At the r²SCAN+rVV10 level, the reaction O-H* + HfCl4 → O-HfCl3* + HCl at a full inhibitor layer of acetylacetone (enol) (bound by Hacac + OH* → C5H7O2* + H2O; 2.5 per nm²), less one molecule per cell, on disordered RuO2 layer on Ru(0001), with 3.8 OH per nm² (a model of ruthenium's native oxide) (1.57 nm² cell) (remark: an unconfirmed saddle; one patch of a glass that a learned potential made) shows a H–Cl distance between the reacting atoms in the transition state of 1.30 Å, a Hf–O distance between the reacting atoms in the transition state of 2.05 Å, an O–H distance between the reacting atoms in the transition state of 2.14 Å and a Hf–Cl distance between the reacting atoms in the transition state of 4.40 Å.